DFT results

crystal; space group; system; theory; remark; result
bare Cu(111); -; "reaction Hf(NMe2)4 → C8H23HfN4* + H* (by C-H scission; Hf(NMe2)4 = tetrakis(dimethylamido)hafnium) at a full inhibitor layer of hexafluoroacetylacetone (enol) (bound by Hhfac → C5HO2F6* + ½ H2; 2.7 per nm²), 1.48 nm² cell"; optB88-vdW//r2SCAN+rVV10; "not checked against measurements; the inhibitors move aside, over an unknown barrier"; "energy of the transition state with respect to the separated reactants 0.11 eV; reaction barrier from the adsorbed state 0.93 eV; energy of the adsorbed products relative to the separated reactants -0.41 eV"
monoclinic HfO2; -; Zr substitutional on Hf, total magnetization (μB): 0 for q = 0, 1 for q = -1; HSE06; "from an extrapolated curve; such values missed their lab check"; "relaxation energy in charge state -1, from the equilibrium geometry of charge state 0 0.71 eV; SHR in charge state -1, from the geometry of charge state 0 15"
p(2×2)-O/Ir(111) (0.25 ML, fcc hollow); -; "C atom (bonded to 3 C and Ru; one of 2 alike) of intact adsorbed Ru(EtCp)2, coverage = 0.98/nm2"; PBEsol ΔSCF on r2SCAN+rVV10 geometries; "not checked against measurements; partly dissociated, with a bond stretched by over 18%; the hole is probably overscreened in this small cell"; core-level C 1s binding-energy shift (relative to C bonded to 3 C and Ru in gaseous Ru(EtCp)2, after adding the adsorbate-free surface's work function) 0.69 eV
YPdSn; Pnma, no. 62; DFT-r2SCAN optimised structure, b0 < a0 < c0; r2SCAN + spin-orbit coupling; -; "ρ₀λ product along a (constant mean free path approximation) 20.3 ×10⁻¹⁶ Ω m²; product of bulk resistivity and electron mean free path for current along b, with constant mean free path 14.5 ×10⁻¹⁶ Ω m²; ρ₀λ product along c (constant mean free path approximation) 26.6 ×10⁻¹⁶ Ω m²; ρ×λ figure of merit (constant mean free path, from the isotropic average of the conductivity tensor) 19.3 ×10⁻¹⁶ Ω m²"
the gas-phase reaction MoF2(OH)3 → MoF2(OH)2 + OH; -; -; a collision-limit estimate on CCSD(T)//PBE0-D3(BJ); not checked against measurements; "log10 of the upper-bound first-order rate constant (s⁻¹) in the high-pressure limit at 200 °C -18.8; log10 of the upper-bound first-order rate constant (s⁻¹) in the high-pressure limit at 300 °C -12.3; log10 of the upper-bound first-order rate constant (s⁻¹) in the high-pressure limit at 400 °C -7.7"
amorphous mixed oxide of indium, gallium and zinc in the atomic proportions 1:2:1; -; "O atom (bonded to 2 In and 1 Ga; 3.37 Å from the defect) at an O vacancy (charge +2; the missing O was bonded to 1 In and 2 Ga; nearest metals In at 1.8 Å, Ga at 1.9 Å, Ga at 2.2 Å, Ga at 3.5 Å and Zn at 3.7 Å)"; r2SCAN; "not checked against measurements; a learned potential made the glass; includes a lasting rearrangement of the glass; without the cell's charged background, about 0.2 eV higher per unit of positive charge; with the core hole its sign may differ"; "initial-state contribution to the O 1s binding energy shift from the average over O atoms in the defect-free film -0.70 eV; O 1s BE shift (initial state only, same atom, defective minus pristine) -0.05 eV"
rutile-type TiO2 with 1 Si substituted for Ti per 8 formula units; -; (001) layer biaxially strained by -2%, C2/m space group; HSE06 on r2SCAN+rVV10 geometries; not checked against measurements; calculated band gap 3.44 eV
CF2/r-SnO2(110) (clean); -; not dissociated, surface concentration 0.78E14 cm-2; RPBE-D3//r2SCAN+rVV10; "not checked against measurements; electrons probably enter the slab's conduction band, so it's sensitive to the cell and method; a lower structure may have been missed; depends on the slab's thickness; a bond of the surface opens"; E_slab+ads − E_slab − E_ads,free -2.76 eV
the reaction AlH3(N(CH3)3)* → AlH3* + N(CH3)3* on Al/Co-terminated CoAl(110); -; -; harmonic transition-state theory on rev-vdW-DF2; "this method missed its lab check on barriers; it probably has a faster way to split"; "log10 of the forward rate coefficient in s⁻¹ at 200 °C 6.4; log10 of the forward rate coefficient in s⁻¹ at 300 °C 7.8; log10 of the forward rate coefficient in s⁻¹ at 400 °C 8.7; log10 of the reverse rate constant in s⁻¹ at 300 °C, per site at unit coverages 9.3; log10 of the reactive sticking coefficient at 300 °C 0.0"
gas-phase fragmentation of WO(NH2)⁺ to O⁺ and neutral W(NH2); -; -; ωB97M-V//ωB97X-D3(BJ); "not checked against measurements; a ground state's spin is unsure"; 0 K dissociation energy 13.27 eV
β-Si3N4(0001) slab capped with 6.0 NH2/nm² and 6.0 NH/nm²; -; "etch step (*N)HfF3 + H2O(g) → *NH + HfF3(OH)(g) (H2O breaking the last Hf-N back bond; once the site has reacted with 2 HF; Hf in place of the reacting Si atom; the site also has a dative bond to *NH2), in-plane cell area of 1.50 nm²"; r2SCAN+rVV10; -; length of the newly formed N–H bond in the product 1.01 Å
P42/nmc-phase ZrO2 whose cation sites are 6.25% In and whose O sites are 1.56% vacant, the vacancies compensating the dopant; -; in-plane lattice fixed to the polar phase's (111) plane at +2% biaxial strain, most stable orientation of this phase, one Zr30In2O63 special quasirandom structure; LDA; "not checked against measurements; the tetragonal cell is distorted, and is tetragonal only on average"; ε∞ (mean) 5.44
NbOI2-type monolayer NbOI2; -; structural relaxation initialized in a polar state; r2SCAN+rVV10; not checked against measurements; "separation of the two outermost atomic planes 4.60 Å; in-plane P_2D 113 pC/m; cation effective charge over the full polar displacement 9.6 e"
gas-phase dissociative ionization e⁻ + MoCpMe(CO)3 → MoCp(CO)3 + CH3⁺ + 2 e⁻; -; -; r2SCAN-D4//ωB97X-D3(BJ); not checked against measurements; thermodynamic energy threshold E_thr at 0 K 11.88 eV
amorphous mixed oxide of indium, gallium and zinc in the atomic proportions 2:1:1; -; "In atom (neighbours O at 2.04, 2.10, 2.11 and 2.18 Å; nearest metal Zn at 2.94 Å; 2.47 Å from the defect) at an O vacancy (charge +1; the missing O was bonded to 3 In and 1 Zn; nearest metals In at 2.1 Å, Zn at 2.2 Å, In at 2.3 Å, In at 2.5 Å and Ga at 3.3 Å)"; HSE06 on r2SCAN geometries; "not checked against measurements; a learned potential made the glass; it may ionize in a larger cell; this method's Ga and In couplings were 30 to 70% too small in two measured radicals; the isotropic part lacks core polarization; this form is never the stable one in HSE06"; "isotropic hyperfine constant A_iso of ¹¹⁵In 313 MHz; A_min(¹¹⁵In) (hyperfine principal value of smallest magnitude) 309 MHz; intermediate-magnitude principal value of the ¹¹⁵In hyperfine tensor 310 MHz; largest-magnitude eigenvalue of the In-115 hyperfine matrix 320 MHz"
amorphous InGaZnO4 surface at a coverage of 6.9 OH per nm²; -; "C atom (bonded to 3 H and Zn; one of 2 alike) of intact adsorbed ZnMe2, coverage = 0.86/nm2"; r2SCAN on r2SCAN+rVV10 geometries; "one small patch, and a learned potential made the glass; the surface is metastable, as it has a lower form"; "C Bader charge (ground state) -0.35 e; Bader charge on C in the core-hole state, including the charge of the hole -1.20 e; core-hole-induced increase in the adsorbate's Bader electron count (overestimates CT) 0.10; difference between the highest and lowest initial-state C 1s shifts of like atoms 0.15 eV"